Simulation summary

* HgCd2S3 in Cc, monoclinic: DD-r2SCANH with spin-orbit coupling DD-r²SCANH direct–fundamental gap difference Eg,dir − Eg 0.00 eV